When ordered In0.75Ga0.25H3 [R-3m, rhombohedral] is calculated with DFT (PBEsol), the G_VRH is 22.15 GPa, the isotropic Young's modulus in the Voigt–Reuss–Hill (VRH) scheme is 52.36 GPa, the elastic stiffness coefficient c11 is 58.99 GPa, the elastic stiffness coefficient c12 is 12.98 GPa and the elastic stiffness coefficient c13 is 9.72 GPa.

We ran r²SCAN+rVV10 on Cs2PtC2 [P-3m1, trigonal] and found that its electron effective mass m* is 0.32 m_e.

We ran PBE+U on NiAs3O9 [Cc, monoclinic] and found that its magnetic moment per atom is 0.23 Bohr magnetons per atom.

When HgZnTe2 [P-4m2] is calculated with DFT-LDA, the enthalpy of formation is -0.14 eV/atom.

We ran AM05 on MgSiPAs [R3m, rhombohedral] (+3% biaxial (0001) strain at constant perpendicular cell length) and found that its mean density of states in a window of roughly ±0.2 eV centred on EF is 0.337 states/eV per atom and its mean magnitude of the group velocity on the Fermi surface is 2.948 10⁵ m/s.

When ordered Zr0.5Ti0.5N [P4/mmm, tetragonal] (+2.25% biaxial (100) strain at constant perpendicular cell length) is calculated with DFT (PBEsol), the computed E_gap is 0.00 eV.

We ran DFT (PBEsol) on ordered Mg0.5Zn0.5O [Cm, monoclinic] (at 12 gigapascals) and found that its electron effective mass m* is 0.28 m_e.

We ran PBE+D3(BJ) on MoCrS4 [P-6m2] (+1.2% biaxial strain in the (0001) plane) and found that its lattice parameter a is 3.124 Å, its lattice constant c is 11.92 Å, its crystal density is 4.551 g/cc, its mean distance to the closest neighbouring atom is 2.351 Å, its minimum distance from Mo to its nearest neighbors is 2.395 Å and its longest Mo bond length in the first coordination shell is 2.395 Å.

We ran DFT (PBEsol) on TiVO4 [I-4m2, tetragonal] (-2% equibiaxial strain in (110)) and found that its mean density of states in a window of roughly ±0.2 eV centred on EF is 0.496 states/eV per atom, its spin polarization around the Fermi energy is 86.54 %, its largest local spin magnetic moment μ_spin is 0.682 Bohr magnetons, its E_strain is 5.729 meV atom⁻¹ and its mean in-plane stress σ∥ (positive = tensile) is -4.282 GPa.

When Eu2GaAl3 [R-3m] (-2.25% biaxial strain in the (0001) plane, other dimensions held) is calculated with DFT (PBE), the magnetic moment per atom is 2.32 Bohr magnetons per atom.

When Bi2RuFeO6 [R3, rhombohedral] (-1% equibiaxial strain in (0001)) is calculated with DFT (PBEsol), the lattice strain Δd/d0 of the (0001) planes is 1.998 %.

When V3Mn3Sn2 [Pm] is calculated with MACE-MPA-0 (machine-learned potential), the K0 is 97 GPa.

We ran DFT (PBE) on a two-dimensional crystal of cadmium iodide (CdI2) and found that its average in-plane Young's modulus Y2D is 20.30 N/m.

When TiTaSi2 [R-3m, rhombohedral] is calculated with DFT (PBE), the frequency of the lowest Γ-point optical mode (negative values denote imaginary frequencies) is 159.8 cm^-1.

When YbZnS2 [R-3m] (at 6 GPa) is calculated with DFT (PBE), the atomic volume is 18.1 Å³ per atom.

We ran DFT (PBE) on cesium lithium molybdate (CsLiMoO4) [Cm, monoclinic] (remark: doubtful) and found that its harmonic mean of the directional hole effective masses is 7.369 m_e.